Computed values

1. cyclo[C(CH2CH3)CH2CH2CH2CH] adsorbed on Mo(110): rev-vdW-DF2 shortest bond from adsorbate H to surface Mo 2.07 Å, shortest bond from adsorbate C to surface Mo 2.22 Å, longest C-C bond length within the adsorbate 1.54 Å, C-H bond length within the adsorbate 1.15 Å